Computed values

Q: What does r2SCAN give for Hf2TiCN2 (P3m1)?
A: The N(E) within ~0.4 eV of E$_F$ is 0.278 states/eV per atom.

Q: What does PBEsol give for orthorhombic RhCo(010) surface (Amm2) (3.7 Å film)?
A: The average nearest-neighbor distance is 2.400 Å, the slab thickness d between the centres of the outermost atoms is 2.178 Å and the minimum atomic pair distance r$_{min}$ is 2.319 Å.